Zr4C2PSe in P-6m2
functional: r²SCAN+rVV10
electronic density of states near the Fermi level (within about 0.2 eV): 0.357 states/eV per atom

Hf2V3Cu in R-3m
functional: DFT-r2SCAN
cell volume per atom: 15.8 Å^3/atom